Computed values

With r2SCAN+rVV10, we obtain for an unsupported (101) thin film of I41/amd anatase TiO2 with a thickness of 6 metal-atom layers (2×1 cell, bare, doped with 1 Be for Ti and 1 O vacancy per 39 Å² cell, dopants in the middle layers) (remark: not checked against measurements) a solution energy (taking up wurtzite BeO and giving off rutile TiO2) of 2.397 eV per Be and a magnitude of the change in the vacuum-level step ΔE_vac due to doping of 0.19 eV.